DFT results

TlGaSeTe (space group P-6m2) by PBE+D3(BJ) → formation energy -0.24 eV/atom
Cs6 I4 O1 (space group R-3c) by PBE (remark: without LO-TO splitting) → highest Γ-point phonon frequency 191 cm^-1
Cu1 O1 Sc1 Te1 (space group Pmm2) by PBE → volume per atom 18.5 Å³/atom
Fe2Ni (space group P-3m1) by PET-OMat-S (machine-learned potential) → volume per atom 11.4 Å³/atom